The Ti_In-C_O associate in bixbyite diindium trioxide (most favourable atomic arrangement for each defect charge) was studied in DFT-r2SCAN (remark: the supercell may bias an open shell's anisotropy; not checked against measurements), where its lowest (most negative or least positive) strain derivative of the formation energy among defect orientations, (001) biaxial tension, charge state +2, Fermi level at the valence band maximum equals -67 meV/%, its max. slope of formation energy vs. (001) biaxial tensile strain across orientational variants of the defect, q = +2, E_F = VBM equals 82 meV/%, its lowest slope of formation energy vs. tensile strain among defect orientations, uniaxial stress along [110], charge +2, Fermi level at the valence band maximum equals -26 meV/% and its upper limit over orientations of the formation energy vs. tensile strain slope, uniaxial stress along [110], charge +2, Fermi energy at the valence band edge equals 38 meV/%.
Ga on Zr's site next to Ga on Zr's site in monoclinic ZrO2 (P21/c) (charge -1, spin 1/2, about C1 symmetry, nucleus: O with 1 Ga at 1.91 Å and 2 Zr at 2.10 to 2.13 Å, 2.77 Å from the atom with the most spin) was studied in DFT-HSE06 (remark: this charge is never the stable one), where its p-orbital spin population in the atom's PAW sphere equals 0.015 electrons.
The band of the antisymmetric C-H stretch of CH3 bonded to O (6 modes per cell) at the reacting site before the step O-Hf(OMe)3* → O-HfH(OMe)2* + H2C=O (earlier: Hf(OMe)4 monomer binds at O-H and loses OMe as MeOH) on OH-terminated α-cristobalite SiO2(101) with 4.9 single Si-OH groups per nm² (slab model with a cell area of 1.6 nm²) was studied in DFT-PBEsol, where its average bond length for the stretching mode equals 1.106 angstrom.
Within r2SCAN on HSE06 geometries, Al on Hf's site next to La on Zr's site in HfZrO4 (Pc) (polar orthorhombic phase, Hf and Zr in alternate (001) planes, charge -1, spin 1/2, about C1 symmetry, nucleus: O with 2 Zr at 2.04 to 2.17 Å and 1 Hf at 2.13 Å, 4.57 Å from the atom with the most spin) (remark: this charge is never the stable one; in a test radical the isotropic part was over 25% off the all-electron value) is found to have a Fermi contact hyperfine coupling a_iso of ¹⁷O of -8.43 MHz and an anisotropic part b of the ¹⁷O hyperfine interaction (A∥ = a_iso + 2b) of -7.10 MHz.
Within DFT-r2SCAN, the N_O-F_O associate in hafnon (hafnium(IV) silicate) (charge 0, atom: F with 1 Si at 1.72 Å and 2 Hf at 2.20 to 2.60 Å, part of the defect) is found to have a QTAIM atomic charge of F in the ground state of -0.86 e.
Within transition-state theory with Eckart tunneling on PBE0-D3(BJ)//ωB97X-D3(BJ), the reaction SiF4(g) + Si2Cl6(g) → SiCl3SiF3(g) + SiCl3F(g) (remark: not checked against measurements) is found to have a log₁₀ of the second-order rate constant (cm³ molecule⁻¹ s⁻¹) in the infinite-pressure limit at 100 °C of -56.4, a log₁₀ of the second-order rate constant (cm³ molecule⁻¹ s⁻¹) in the infinite-pressure limit at 200 °C of -47.5, a log₁₀ of the second-order rate constant (cm³ molecule⁻¹ s⁻¹) in the infinite-pressure limit at 300 °C of -41.7 and a log₁₀ of the second-order rate constant (cm³ molecule⁻¹ s⁻¹) in the infinite-pressure limit at 400 °C of -37.6.
Mg substituting for Al at the Σ11 (113)[1-10] symmetric tilt grain boundary in L12 Al3Sc (1.81 solute atoms per nm²) was studied in LAK + Landauer transport (remark: the same calculation in r2SCAN missed its lab check on pure metals' clean boundaries; may not be converged), where its increase in resistance-area product over the clean boundary equals -0.1 fΩ m², its Sharvin-corrected specific resistance equals 1.68 fΩ m², its electron reflection coefficient R (mean) equals 48.9 % and its Landauer conductance per unit area equals 0.2915 ×10¹⁵ S/m².
Within RPBE//r2SCAN+rVV10, the ligand transfer F* + AlCl2(CH3) → Cl* + AlFCl(CH3), which hands Cl to a top Al atom (originally bonded to 4 F and 2 O) on a-AlOF (in-plane supercell area: 1.39 nm2) (remark: r2SCAN+rVV10 missed its lab check on barriers; a lower path may exist; a more strongly bound state lies off this path; one site of one small amorphous model; the barrier may be largely the molecule's release from another site; the starting site has a lower form) is found to have an overall barrier height with desorption, max(E_j − E_i) for state j after state i of 1.93 eV.